When the 24 Zn atoms in low-density a-InGaZnO4 model with ρ = 5.24 g·cm⁻³ (quenched structure 4, no defects) is calculated with LAK on r2SCAN geometries (remark: such values missed their lab check; a learned potential made the glass), the average magnitude of the ⁶⁷Zn quadrupole coupling constant C_Q over all Zn atoms is 25.1 MHz and the magnitude of the ⁶⁷Zn quadrupole coupling constant C_Q averaged over the 21 atoms with 4 O nearest neighbors is 22.3 MHz.